At the PBE0-D3(BJ) level, gaseous Hf(SiH3)4 shows a Hf-L bond length (L bound through Si) of 2.728 angstrom, a q(Hf) of the central atom, IAO of 1.14 e and a QTAIM atomic charge q(Hf) at the central atom of 1.74 e.

At the ωB97X-D3(BJ) level, the gas-phase silylation HfI4 + Si2H6 → Hf(SiH3)I3 + SiH3I shows a Hf-Si bond length in the first product (bond formed by the reaction) of 2.68 angstrom, a Hf-Si Mayer BO (bond formed, product 1) of 1.00, a Hirshfeld charge of Hf in the first product of 0.40 e, a Si–I internuclear separation for the new bond in the second-listed product of 2.42 angstrom, a Si–I Mayer bond order in the second product (new bond) of 1.14 and a Hirshfeld charge on Si in the second product of 0.28 e.

At the PBE0-D3(BJ) level, gaseous Hf(SiH3)Cl3 shows a Hf-L bond length (L bound through Si) of 2.707 angstrom, a Hf-L bond length (L bound through Cl) of 2.300 angstrom, a q(Hf) of the central atom, IAO of 1.15 e and a QTAIM atomic charge q(Hf) at the central atom of 2.19 e.

According to ωB97X-D3(BJ), gaseous Hf(SiH3)Cl3⁻ (doublet, anion of: trichloro(silyl)hafnium) has an internuclear separation R(Hf–Si) of 2.705 angstrom, a shortest centre–ligand Hf–Cl bond distance of 2.406 angstrom, a max. central atom-ligand distance d(Hf-Cl) of 2.415 angstrom, a smallest ∠(Cl–Hf–Cl) of 105 deg, a largest Cl–Hf–Cl bond angle of 133 deg and a smallest Cl–Hf–Si bond angle of 95 deg.